Calculated properties

Task: estimate the rev-vdW-DF2 result for adsorbed AlHI$_2$ on Al-terminated RuAl(100).
Answer: d$_{min}$(Al–Ru), adsorbate Al to surface Ru 2.50 Å, shortest adsorbate-surface Al-Al bond length 2.55 Å, d$_{min}$(H–Al), adsorbate H to surface Al 1.78 Å, d$_{min}$(I–Al), adsorbate I to surface Al 2.98 Å, r(Al–H) within the adsorbate 1.74 Å and r(Al–I) within the adsorbate 2.63 Å

Q: What does r2SCAN+rVV10 give for Al(NMe2)3 adsorbed on bare Ru(0001) (coverage 0.99 per nm², intact)?
A: The d$_{min}$(Al_ads-Ru_surf) is 2.57 Å, the d$_{min}$(N_ads-Ru_surf) is 2.28 Å, the largest Al-N bond length change upon adsorption is 0.120 Å and the largest C-N bond length change upon adsorption is 0.021 Å.